Calculated properties

1. Sr2Nb2O7 in Cmc21: r2SCAN energy given off on taking up solid Si 1.37 eV per Si atom, mass that the first step takes up as Si 5.9 %
2. Ba₂YTaO₆ in Fm-3m, #225: r2SCAN energy given off on taking up solid Si 0.70 eV per Si atom, mass that the first step takes up as Si 8.1 %
3. monoclinic LaTaO4 in P21/c: r2SCAN energy given off on taking up solid Si 0.76 eV per Si atom, mass that the first step takes up as Si 13.5 %
4. ZrTa₂B₆ in P6₃/mmc, #194, species: Si: r2SCAN energy given off on taking up solid Si 0.03 eV per Si atom, mass that the first step takes up as Si 3.6 %
5. Ba₃SrNb₂O₉ in P6₃/m, #176: r2SCAN energy given off on taking up solid Si 1.65 eV per Si atom, mass that the first step takes up as Si 7.1 %